[PBE+D3(BJ)] rhombohedral ordered In0.5Ga0.5Se (R3m, no. 160): elastic constant C13 = 11.96 GPa, elastic constant C33 = 35.70 GPa, elastic constant C44 = 11.02 GPa
[PBEsol] orthorhombic HfPtSi (Pnma, no. 62), (010) slab, thickness t = 3.9 Å: nearest-neighbor distance averaged over all atoms = 2.537 angstrom, separation of the film's two opposite outermost atomic planes = 2.486 angstrom, min. internuclear distance = 2.466 angstrom
[PET-OMAD-S (machine-learned potential)] gamma-CsI3Pb (Pnma, no. 62), (010) slab, thickness t = 9.8 Å: E_surf = 0.15 J/m^2
[PBE] orthorhombic FeMo2 (Fmmm, no. 69) (remark: doubtful): magnetization M = 0.69 μB per atom